With r2SCAN, we obtain for an O atom (bonded to 1 Ga and 3 Zn; 3.51 Å from the defect) at an O vacancy holding one H (charge -1; as H on metal; the missing O was bonded to 3 Ga; nearest metals Ga at 1.8 Å, Ga at 2.0 Å, Ga at 2.3 Å, In at 2.8 Å and Ga at 2.9 Å) in amorphous indium gallium zinc oxide with an atomic ratio of In:Ga:Zn = 1:4:1 (remark: such values missed their lab check; a learned potential made the glass; metals trap two of the electrons, and in HSE06 such forms are almost never as stable as charge +1; includes a lasting rearrangement of the glass) a C_Q (e²qQ/h) of ¹⁷O of 3.49 MHz and an electric field gradient asymmetry parameter of 0.86. Calculations on the reaction MoBr4* + H* → MoBr3* + HBr* on Si-terminated tetragonal MoSi2(112) with r2SCAN+rVV10//rev-vdW-DF2 (remark: this method puts whole depositions too far uphill) yield a reaction energy with each species adsorbed separately of -0.09 eV. With PBE0-D3(BJ)/SMD//B3LYP-D4, we obtain for the aqueous oxidation of the In-As bond of InCl2(H2O)-AsH2 (a cluster model of InAs) by Br2 (3 further explicit waters, etchant at 1 mol/L, one-step oxidation) (remark: this method missed its lab check; no saddle was found, so a constrained structure stands in for it; in ωB97M-V/SMD it lies below a neighboring minimum, so is no barrier from that side; includes the metal's uptake of water; the metal may hold too few waters) a Gibbs energy of activation Δ‡G at 25 °C referenced to the separated reactants (In–Br and As–Br bond making, In–As and Br–Br bond breaking) of 8.8 kJ/mol. Calculations on rock-salt MgO with 4 Be for Mg in 16 formula units (one quasi-random cell, (001) film at +1% biaxial strain, space group P1) with HSE06 on r2SCAN+rVV10 geometries (remark: not checked against measurements) yield a calculated bandgap energy of 6.40 eV. With r2SCAN + a Boltzmann size-effect model, we obtain for Al₆Re (Cmcm) (single-crystalline, (100) top surface, in-plane current with I ⟂ [010], specularity parameter p = 0 at all surfaces) (remark: not checked against measurements; its bulk resistivity comes from a calculation that missed its lab check) a thin-film resistivity at 295 K and 5 nm thickness of 59.2 μΩ-cm, a thin-film resistivity at 295 K and 10 nm thickness of 50.4 μΩ-cm and a thin-film resistivity at 295 K and 20 nm thickness of 45.8 μΩ-cm. With r2SCAN+rVV10, we obtain for the reaction Hf(NEtMe)4 → Hf(NEtMe)3* + NEtMe* (Hf(NEtMe)4 = tetrakis(ethylmethylamido)hafnium) at a full inhibitor layer of acetylacetone (enol) (bound by Hacac → C5H7O2* + ½ H2; 2.7 per nm²) on bare Cu(111) surface (surface cell area 1.48 nm²) (remark: the inhibitors move aside, over an unknown barrier) a reacting Hf···N separation at the transition state of 3.06 angstrom and a reacting N···Cu separation at the transition state of 2.05 angstrom. With r2SCAN+rVV10, we obtain for Cu4 adsorbed on single-layer 1T-HfS₂ (adsorbed without reacting with the surface) (remark: this method missed its lab check; the flat form isn't level) an energy of the heaped or upright form less the flat-lying form of -0.49 eV. With r2SCAN+rVV10, we obtain for the reaction Si3H8(g) + H* → SiH3* + Si2H6(g) (exchange with a surface group; the molecule's Si atom gives one of its own H atoms to the leaving group, and takes the surface's) at a surface Ge atom next to Ge on H-passivated Si(001)-(2×1) (2.36 nm² supercell) a d(Si–Ge) at the TS (bond formed) of 3.58 angstrom, a distance between Si and H at the transition state, the shorter of two bonds the reaction forms of 1.61 angstrom, a TS bond distance Si-H, longer of the two bonds formed in the reaction of 2.13 angstrom, a R(Si-Si) in the transition-state geometry, bond broken of 2.90 angstrom, a TS bond length of the Si–H bond that is cleaved of 1.67 angstrom and a TS bond length of the Ge–H bond that is cleaved of 1.58 angstrom. With HSE06 + one-dimensional multiphonon theory, we obtain for an Ir substitutional on Ga in InGaZnO₄ (P2/m) (ordered cation arrangement, net magnetization 0 μB (q = +2), 1 μB (q = +1)) (remark: from an extrapolated curve; other routes probably dominate; depends on where the coupling is taken; such values missed their lab check badly, and real capture can be far faster) an electron-capture cross section of the +2 charge state at 300 K, direct multiphonon process of 1.6e-16 cm², an electron-capture cross section of the +2 charge state at 150 K, direct multiphonon process of 2.4e-16 cm², an electron-capture cross section of the +2 charge state at 450 K, direct multiphonon process of 1.2e-16 cm², a nonradiative electron capture coefficient at 300 K, direct multiphonon emission, for a center initially in charge state +2 of 3.7e-09 cm³/s and an apparent activation energy for thermally activated electron capture, from σn(T) near 300 K, capture at charge +2 of -0.02 eV. With optB88-vdW//rev-vdW-DF2, we obtain for CC(O)CHC(C)O adsorbed on Rh(211) precovered with 5.6 O per nm² (1.07 nm² cell) (remark: the same calculation in rev-vdW-DF2 missed its lab check on clean surfaces; the layer rearranges into a higher form than its reference, and a lower one may exist; the search may have missed a lower arrangement of the layer) an E_form (ref. CH₄(g), H₂O(g), H₂(g)) of 7.43 eV and a coverage-induced change in adsorption energy from the clean surface (positive if weaker) of 1.54 eV. With r2SCAN+rVV10, we obtain for a shorted metal-ferroelectric-metal structure of Pca2_1 HfO₂(001) with Mo(110) as top and bottom electrodes (body-centred cubic Mo strained onto a film of 8 cation planes, atomically abrupt contacts, single-domain state, zero of polarisation at cubic fluorite) (remark: not checked against measurements) a polarisation perpendicular to the film for its central atomic structure at E = 0, relative to Fm-3m fluorite of 57.8 μC/cm2, a displacement field D in the middle of the film of 58.4 μC/cm2, a through-thickness strain in the middle of the film relative to bulk strained to the same in-plane lattice of -0.2 % and an avg. out-of-plane polar cation–anion offset (bulk) of 0.29 angstrom. With optB86b-vdW on r2SCAN geometries, we obtain for W diffusing by the vacancy mechanism in VN (P-6m2) (on the V sublattice, in a pair with one V vacancy) (remark: not checked against measurements) a solute–vacancy binding energy (positive = attractive) of 0.50 eV. With scalar-relativistic CCSD(T), we obtain for an isolated pair of neutral Li and Ne atoms (lowest electronic state found, relative to the separate atoms) (remark: not checked against measurements) a potential energy of interaction with the atoms 1.2 Å apart of 3.447 eV, a potential energy of interaction with the atoms 1.3 Å apart of 2.107 eV, a potential energy of interaction with the atoms 1.4 Å apart of 1.314 eV, a potential energy of interaction with the atoms 1.5 Å apart of 0.847 eV, a potential energy of interaction with the atoms 1.6 Å apart of 0.571 eV and a potential energy of interaction with the atoms 1.8 Å apart of 0.313 eV. Calculations on the reaction O-GaMe2* + H2O → O-GaMe(OH)* + CH4 (co-reactant's ligand exchange; following O-H* + GaMe3 → O-GaMe2* + CH4; the grafted Ga is bonded to one O and one OH of the surface) on (010)-oriented β-Ga₂O₃ with a hydroxylated surface, 5.8 terminal and 5.8 bridge-bonded OH per nm² (1.37 nm² supercell) with ωB97M-V//r2SCAN+rVV10 (remark: r2SCAN+rVV10 missed its lab check on barriers) yield a forward reaction barrier from the adsorbed state of 1.02 eV, a TS energy vs. separated reactants of 0.17 eV and an Eb,rev referenced to the adsorbed products of 1.30 eV. With rev-vdW-DF2, we obtain for the reaction Ni(PF3)4(g) + SiHCl3(g) + H2(g) → NiSi(s) + 4 PF3(g) + 3 HCl(g) (remark: this method missed its lab check, putting depositions too far uphill) a reaction energy from total electronic energies of 3.12 eV, a Gibbs reaction energy at 200 °C, all gases at 1 bar each of -0.05 eV, a Gibbs reaction energy at 300 °C, all gases at 1 bar each of -0.65 eV and a Gibbs reaction energy at 400 °C, all gases at 1 bar each of -1.24 eV. Calculations on the gas-phase dissociative ionization e⁻ + BF3(NCMe) → BF2(NCMe)⁺ + F + 2 e⁻ (NCMe: acetonitrile) with B2GP-PLYP-D3(BJ)//ωB97X-D3(BJ) (remark: not checked against measurements) yield a 0 K thermochemical limit for the reaction of 12.26 eV. With r2SCAN + defect scattering theory, we obtain for the C interstitial in LiAl (Fd-3m) (remark: not checked against measurements) a dρ_0/dc (c → 0) of 174 μΩ cm per at.%. With ωB97M-V//ωB97X-D3(BJ), we obtain for the gas-phase dissociative electron attachment e⁻ + SiH(vinyl) → SiH⁻ + C2H3 (remark: not checked against measurements) a 0 K thermochemical limit for the reaction of 2.54 eV. Calculations on Zr on Hf's site next to interstitial H in monoclinic HfO2 (P21/c) (charge -1, atom: O with 3 Hf at 2.09 to 2.29 Å and 1 Zr at 2.26 Å, 2.2 Å from the defect) with PBEsol ΔSCF on r2SCAN geometries (remark: such values missed their lab check) yield an O 1s binding energy shift with respect to the corresponding site in the pristine bulk of -0.54 eV and an O 1s core-level binding energy shift relative to the average over O sites in the perfect crystal of -0.30 eV. Calculations on a C atom (bonded to 3 H and C; one of 2 alike) of intact adsorbed acetylacetone (enol) on bare (110) face of GaAs (θ = 0.74 nm⁻²) with PBEsol ΔSCF on r2SCAN+rVV10 geometries (remark: its lab check passed, but had no case like this) yield a C 1s BE (vs. E_vac of the adsorbate-free surface, one-point calibration to experiment) of 290.35 eV. Calculations on a defect pair of an Al substitutional on Si and a C substitutional on N in β-Si₃N₄ (charge +1, spin 1/2, on the N site with 3 Si at a mean 1.73 Å, about C1 symmetry, nucleus: N with 2 Si at 1.71 Å and 1 Al at 1.79 Å, 3.07 Å from the atom with the most spin) with r2SCAN on HSE06 geometries (remark: in a test radical the isotropic part was over 25% off the all-electron value) yield a ¹⁴N isotropic hyperfine coupling constant of 10.6 MHz and a dipolar hyperfine coupling T of ¹⁴N (A∥ = A_iso + 2T) of 3.20 MHz. With optB88-vdW//rev-vdW-DF2, we obtain for NO adsorbate on Ni-terminated δ-Ni₂Si(100) (lattice axes b < a < c) (remark: the same calculation in rev-vdW-DF2 missed its lab check) a chemisorption or physisorption energy (negative if bound) of -2.08 eV and an E_form (ref. NH₃(g), H₂O(g), H₂(g)) of 2.02 eV. Calculations on an O vacancy (charge +1; the missing O was bonded to 4 Zn; nearest metals Zn at 1.9 Å, Zn at 2.1 Å, Zn at 2.3 Å, Zn at 2.4 Å and Zn at 3.4 Å) in amorphous indium zinc oxide with an atomic In:Zn ratio of 1:3 with HSE06 on r2SCAN geometries (remark: not checked against measurements; a learned potential made the glass; the structure isn't a minimum in HSE06; it may ionize in a larger cell; this form is never the stable one in HSE06) yield a square root of the second central moment of the full EPR spectrum due to In, Ga and H hyperfine interactions of 10.9 mT, an rms width of the whole ESR spectrum from In, Ga and H hyperfine coupling with the dominant nucleus omitted of 7.8 mT and a spin PR (fraction of the ~150-atom supercell) of 0.081. With r2SCAN-D4//ωB97X-D3(BJ), we obtain for the gas-phase dissociative ionization e⁻ + WO2(OMe) → WO2⁺ + OCH3 + 2 e⁻ (remark: not checked against measurements) a 0 K thermochemical limit for the reaction of 13.53 eV.